We ran RPBE on LiF (#225) (in tension along [111], other stresses relaxed) (remark: the same calculation in r2SCAN missed its lab check; in r2SCAN an instability sets in before the peak) and found that its tensile σ_ideal (first true-stress peak) is 29.9 GPa.
We ran r2SCAN on Si2N2O (#36) (sinoite structure, axes c < b < a, in tension along [010], other stresses relaxed) (remark: this method missed its lab check) and found that its tensile σ_ideal (first true-stress peak) is 53.1 GPa and its normalised ideal strength σid/E is 0.233.
We ran r2SCAN on Sc segregated to a substitutional site at the Σ5 (210)[001] STGB in fcc Cu (one Sc atom per 0.14 nm² of boundary, pulled along its normal at 0 K with the lateral lattice held, 30-site bicrystal 3.6 Å across at its narrowest with boundaries 12 Å apart) (remark: not checked against measurements; a rearranged structure's, as it gave way in part first, so it may depend much on the loading steps; usually a few % past an instability) and found that its theoretical tensile strength (peak normal stress) is 13.0 GPa.
When CdS (#216) (in tension along [100], other stresses relaxed) is calculated with r2SCAN (remark: this method missed its lab check; in r2SCAN an instability sets in before the peak), the tensile σ_ideal (first true-stress peak) is 24.3 GPa and the normalised ideal strength σid/E is 0.916.
We ran HSE06 on r2SCAN geometries on AlAs (F-43m) (under a constant hydrostatic pressure of 8 GPa, in tension along [111], other stresses relaxed, stress and strain counted from the hydrostatic state) (remark: not checked against measurements) and found that its theoretical tensile strength (estimated at the strain of the r2SCAN stress peak) is 24.8 GPa.
When TiAl (#123) (L10 structure, in tension along [110], other stresses relaxed) is calculated with r2SCAN (remark: this method missed its lab check; in r2SCAN an instability sets in before the peak), the tensile σ_ideal (first true-stress peak) is 10.9 GPa and the normalised ideal strength σid/E is 0.065.
When BaZrO3 (#221) (cubic perovskite structure, in tension along [111], other stresses relaxed) is calculated with HSE06 on r2SCAN geometries (remark: the same calculation in r2SCAN missed its lab check; in r2SCAN an instability sets in before the peak), the theoretical tensile strength (estimated at the strain of the r2SCAN stress peak) is 59.6 GPa.
When an ordered alloy with Te on 1 of 8 As sites in GaAs (F-43m) (neutral Ga8As7Te cell of symmetry F-43m, in tension along [111], other stresses relaxed) is calculated with HSE06 on r2SCAN geometries (remark: not checked against measurements; earlier instabilities weren't tested), the theoretical tensile strength (estimated at the strain of the r2SCAN stress peak) is 10.2 GPa.
When ZnS (#186) (wurtzite structure, in tension along [10-10], other stresses relaxed) is calculated with HSE06 on r2SCAN geometries (remark: the same calculation in r2SCAN missed its lab check), the theoretical tensile strength (estimated at the strain of the r2SCAN stress peak) is 11.4 GPa.
When the perfect bulk crystal of NiAl with the CsCl-type structure (pulled normal to (112) at 0 K with the lateral lattice held and no shear, in its smallest cell, which allows no slip) is calculated with r2SCAN (remark: not checked against measurements), the theoretical tensile strength (peak normal stress) is 29.7 GPa.
We ran r2SCAN on the Σ9 (221)[1-10] symmetric tilt GB in fcc Al with substitutional Ga (one Ga atom per 0.48 nm² of boundary, pulled along its normal at 0 K with the lateral lattice held, 80-site bicrystal 5.6 Å across at its narrowest with boundaries 14 Å apart) (remark: not checked against measurements; a rearranged structure's, as it gave way in part first, so it may depend much on the loading steps; usually a few % past an instability) and found that its theoretical tensile strength (peak normal stress) is 9.1 GPa.
We ran PBEsol on ZrN (#225) (in tension along [221], other stresses relaxed) (remark: the same calculation in r2SCAN missed its lab check) and found that its tensile σ_ideal (first true-stress peak) is 52.8 GPa.